Calculated properties

crystal & symmetry & case & method & remark & result \\
\hline
near-interfacial C-site Si in the Al$_2$O$_3$/4H-SiC(0001) system & - & C face ((000$\bar{1}$)) of 4H-SiC in contact with Al$_2$O$_3$, interface 2, 0.5 Å in on the 4H-SiC side, 1 O + 3 Si neighbours bonded & HISS & one site in one model; involves a charge that breaks a bond of the interface's own; the same calculation in HSE06 missed its lab check & 0/-2 trap level above the valence band edge of 4H-SiC 1.94 eV \\
the gas-phase insertion Ta(CH3)3Cl2 + GeH2 → Ta(GeH2CH3)(CH3)2Cl2 & - & - & ωB97M-V//ωB97X-D3(BJ) & this method missed its lab check on transition metals' reaction enthalpies & enthalpy change of the reaction at 298 K -160.0 kJ mol⁻¹; Gibbs free energy change for the reaction at 100 °C and 1 bar -104.3 kJ mol⁻¹; Gibbs free energy change for the reaction at 200 °C and 1 bar -89.2 kJ mol⁻¹; Gibbs free energy change for the reaction at 300 °C and 1 bar -74.3 kJ mol⁻¹; Gibbs free energy change for the reaction at 400 °C and 1 bar -59.4 kJ mol⁻¹ \\
CuAu-I ordered InGaAs$_2$ & P$\bar{4}$m2 & substitutional Hg on the Ga site (Hg$_{\mathrm{Ga}}$), In and Ga in alternate (001) planes (the real alloy is mostly random), charge -1, atom: As with 1 Ga at 2.42 Å, 2 In at 2.59 Å and 1 Hg at 2.63 Å, 2.6 Å from the defect & r2SCAN & - & QTAIM atomic charge of As in the ground state -0.60 e; change in As Bader charge relative to the perfect crystal 0.09 e \\
Pd & Fm-3m & interstitial He, another low site, He next to 4 Pd, 1.61 Å from the nearest ideal Pd site & RPBE on rescaled r2SCAN geometries & not checked against measurements; run without spin, though r2SCAN would give the crystal moments & energy relative to the most stable r2SCAN site (He with 6 Pd neighbors) excluding zero-point energy 0.12 eV \\
tungsten silicide (WSi$_2$) & I4/mmm & Pd in solid solution, chemical potentials bounded by the elemental phases or spontaneous vacancy formation, competing compounds not considered & optB86b-vdW on r2SCAN geometries & the same calculation in r2SCAN missed its lab check; may not be converged with the cell's size; this route is in doubt & equilibrium E$_a$ for W-vacancy-assisted diffusion from the ground-state site, W-rich 9.57 eV; Q (V_Si mechanism, equilibrium, W-rich, from the most stable site) 2.21 eV; Q (V_W mechanism, equilibrium, Si-rich, from the most stable site) 8.09 eV; equilibrium E$_a$ for Si-vacancy-assisted diffusion from the ground-state site, Si-rich 3.50 eV \\
m-zirconium(IV) oxide & - & substitutional vanadium on the Zr site, total spin moment of 0 μB in the +1 charge state and 1 μB in the 0 charge state & DD-r2SCAN & the host also self-traps holes; such values missed their lab check & classical (Franck-Condon) emission energy for radiative hole capture at charge 0 0.94 eV; vertical optical transition energy for hole ionization at q = +1 3.31 eV \\
reaction [Sn(C$_2$H$_7$O$_7$P$_2$)(H$_2$O)$_4$]⁺ ⇌ [Sn(C$_2$H$_6$O$_7$P$_2$)(H$_2$O)$_3$] + H$_2$O + H⁺ in aqueous solution & - & ligand, in any protonation state: 1-hydroxyethane-1,1-diphosphonate & LC-ωPBE-D3(BJ)/SMD//B3LYP-D4 with no outer waters and a literature proton hydration energy & the same calculation in ωB97M-V/SMD missed its lab check; the method's mean absolute error on like measurements is 4.1 log units & acidity constant pK_a at 25 °C -4.3 \\
HfSe$_2$-supported SnSSe layer (S-Sn-Se upward) in AbC AcB registry & - & stacking sequence read from the bottom up, capital letters denote anions, lattice-matched by strain & HSE06-D3(BJ) on r2SCAN+rVV10 geometries & not checked against measurements & potential step (top vacuum minus bottom vacuum) 310.7 mV \\
low-cristobalite SiO$_2$(101) (single-silanol coverage: 4.9 nm⁻²) & - & band of the Si-O stretch of O bonded to Mg and Si (the higher in wavenumber of 2 such; one mode per cell) at the reacting site before the step Mg-O-H* + HfCl4 → Mg-O-HfCl3* + HCl (earlier: MgCp2 binds at O-H and loses Cp as CpH, then H2O replaces the grafted group's Cp with OH, releasing CpH), 1.6 nm² per periodic cell & r2SCAN+rVV10 & such values missed their lab check in r2SCAN+rVV10; other bonds also changed, which the equation doesn't show & harmonic frequency 1102 cm^-1; harmonic wavenumber ν̃ of the deuterated analogue (D instead of H) 1101 cm^-1 \\
ZnInGaO4 & R3m & Al on In's site, ordered model, neutral, 1e20 defects/cm³ & HSE06 (partly with r2SCAN force constants) + T-matrix and Boltzmann transport & the same calculation in r2SCAN missed its lab check; the real, disordered material conducts heat much less well & lattice thermal conductivity along the c axis at 300 K 16.9 W/(m K) \\
clean (111) surface of rhodium & - & band of the umbrella of CH3 bonded to O (one mode per cell) at the reacting site before the step OMe* + H* → MeOH (earlier: MeOH dissociates at a bond to H), 1.0 nm² per periodic cell & rev-vdW-DF2 & not checked against measurements & I$_{IR}$ per cell (E ⊥ surface) 0.1 km/mol \\
alpha-aluminum(III) oxide & - & substitutional Rh on the Al site (Rh$_{\mathrm{Al}}$), charge +1, spin 1/2, about C1 symmetry, nucleus: Rh with 6 O at 1.94 to 1.98 Å, part of the defect and with the most spin & HSE06 & transition-metal guests' couplings missed their lab check; the orbital term is left out, and may be large & principal component of the ¹⁰³Rh A tensor smallest in absolute value -5.57 MHz; principal component of the ¹⁰³Rh A tensor intermediate in absolute value 60.1 MHz; largest-magnitude principal value of the ¹⁰³Rh hyperfine tensor 70.9 MHz; A$_{iso}$,cp(¹⁰³Rh) 14.8 MHz \\
gallium monoarsenide (GaAs) & - & As–B defect pair (As$_{\mathrm{Ga}}$–B$_{\mathrm{Ga}}$), charge +1, Cs symmetry, local vibrational mode: the 2nd highest of 3 & HSE06 at r2SCAN's lattice & - & harmonic vibrational frequency (64-site supercell, single k-point) 510 cm^-1 \\
NO_ads → N_ads + O_ads on Ni$_2$Al$_3$(10$\bar{1}$1), Al-terminated & - & - & harmonic transition-state theory on RPBE//rev-vdW-DF2 & - & decadic logarithm of the forward rate coefficient in s⁻¹ at 200 °C 12.8; decadic logarithm of the forward rate coefficient in s⁻¹ at 300 °C 12.9; decadic logarithm of the forward rate coefficient in s⁻¹ at 400 °C 12.9; log10(k$_{rev}$/s⁻¹) at 300 °C, per site at unit coverages -17.2 \\
the reaction Ru(EtCp)2* → Ru(cyclo[C(CHCH3)CHCHCHCH])(EtCp)* + H* on Al-terminated RuAl(100) precovered with 1.9 CH3CH(CH2)CH3 per nm² & - & 1.61 nm² cell & RPBE//rev-vdW-DF2 & the reactant is unbound in this method, so this means little & E$_{TS}$ − E$_{IS}$, with the adsorbed reactant as initial state 1.50 eV \\
bare m-WO$_3$(001) surface & - & ordered monolayer of the carboxylic acid C8H8O2 (R-COOH → RCOO* + H*, R = benzyl, H* on a surface anion) & optB88-vdW on rev-vdW-DF2 geometries & this kind of calculation missed its lab check; at one density or more, protons moved, so the layer isn't quite the equation's product & energetically most favourable coverage on a per-molecule basis, of 1.84 and 3.69 3.69 molecules/nm² \\
hydroxylated hexagonal La2O3(0001), with 10.0 OH per nm² & - & surface O atom (bonded to 3 La, and to Si of the adsorbate; 0.1 Å below the adsorbate-free surface's top heavy atom) beside reacted SiMe3Cl (split into C3H9Si (on O) and Cl (on La)), coverage 0.83 per nm² & HSE06 ΔSCF on r2SCAN+rVV10 geometries & its lab check passed, but had no case like this; one of several forms of this termination; the surface is metastable, as it has a lower form; the substrate's O line converged slowly; other products may be lower; a little less sure, as it converged slowly & XPS chemical shift of O 1s from the substrate component 1.72 eV \\
rhombohedral lanthanum aluminium oxide & - & N–Si defect pair (N$_{\mathrm{O}}$–Si$_{\mathrm{Al}}$), charge 0, atom: Si with 1 N at 1.79 Å and 5 O at 1.84 to 1.86 Å, part of the defect & r2SCAN & - & QTAIM atomic charge of Si in the ground state 3.19 e \\
non-crystalline In–Ga–Zn oxide with [In]:[Ga]:[Zn] = 2:1:3 & - & O atom (bonded to 2 In and 1 Ga; 2.83 Å from the defect) at interstitial H (charge -1; as a hydroxyl; nearest metals Zn at 2.4 Å, Ga at 2.5 Å, Ga at 2.5 Å, Ga at 2.6 Å and Zn at 3.3 Å) & r2SCAN & such values missed their lab check; a learned potential made the glass; metals trap two of the electrons, and in HSE06 such forms are almost never as stable as charge +1; includes a lasting rearrangement of the glass; the sign means little, as η is near 1 & ¹⁷O NMR quadrupolar coupling parameter C_Q -5.04 MHz; EFG tensor asymmetry 0.93 \\
non-crystalline In–Ga–Zn oxide with [In]:[Ga]:[Zn] = 1:1:2 & - & O atom (neighbours Zn at 1.96 Å (which has 5 O), Zn at 1.99 Å (3 O), Zn at 2.00 Å (3 O), Zn at 2.00 Å (4 O); 2.54 Å from the defect) at an O vacancy holding one H (charge -1; as H on metal; the missing O was bonded to 2 Ga and 1 Zn; nearest metals Ga at 1.5 Å, Ga at 1.7 Å, Zn at 2.1 Å, Zn at 3.2 Å and Zn at 3.4 Å) & LAK ΔSCF on r2SCAN geometries & not checked against measurements; a learned potential made the glass; metals trap two of the electrons, and in HSE06 such forms are almost never as stable as charge +1; without the cell's charged background, about 0.2 eV higher per unit of positive charge & O 1s chemical shift in binding energy, referenced to the average of all O sites in the defect-free film -0.79 eV \\
Zr diffusion along the Σ5 (310)[001] symmetric tilt grain boundary in bcc Mo & - & - & PBEsol & the same calculation in r2SCAN missed its lab check & Arrhenius activation energy for diffusion along [1$\bar{3}$0], including any point-defect formation term 3.72 eV \\
zinc-blende SiGe & F$\bar{4}$3m & B–vacancy defect pair (B$_{\mathrm{Ge}}$–v$_{\mathrm{Si}}$), an ordered alloy, charge +1, C3v symmetry, atom: the defect's B, with 3 Si as neighbours & r2SCAN & - & on-site force constant along the stiffest axis (all other atoms fixed) 15.2 eV/Å²; second-largest eigenvalue of the single-atom Hessian (all other atoms frozen) 15.2 eV/Å²; self-force constant along the softest principal axis with the rest of the lattice frozen 5.27 eV/Å² \\
Mo$_5$Si$_3$-on-Mo$_5$Si$_3$(110) thermal ALD (Si termination, Mo(N(CH$_3$)$_2$)4 first, SiH$_3$N(CH$_3$)$_2$ second) & - & doses: 10 Pa for 2 s then 100 Pa for 10 s, with 5 s purges & a mean-field microkinetic model on r2SCAN+rVV10//rev-vdW-DF2 (worse than guessing on published processes) & this model missed its lab check; growth from the precursor alone may be false; the model has no sink for the precursor's carbon, so any that stays limits growth; saturation is unsure, as dense layers rebuild the surface; no growth of Mo5Si3, with solid C favoured; that may be false, as this functional puts deposition too far uphill; the precursor alone deposits more if its residues can form a compound; not yet steady & net Mo growth per cycle at 300 °C 0.065 atoms/nm²; net Si growth per cycle at 300 °C 0.13 atoms/nm² \\
dicobalt silicide (Co$_2$Si) & Pnma & cobalt atoms randomly occupying silicon lattice sites, 19% of Si sites or 6.2 defects per 100 total sites, initial magnetic moments parallel & PBEsol & any ferromagnetism of this host is weak, and may not be real & density of states at the Fermi level 0.86 states/(eV atom) \\